First-principles data

Formula & Symmetry & Case & Method & Result \\
\hline
rhombohedral lutetium trifluoride & No. 148 & - & HSE06+D3 & computed VBM–CBM gap 8.72 eV \\
hexagonal Ti4Ga3 intermetallic & No. 191 & compare: mixture & BEEF-vdW against the same mixture & E(compound) − E(competing-phase mixture) in BEEF-vdW 27 meV atom⁻¹ \\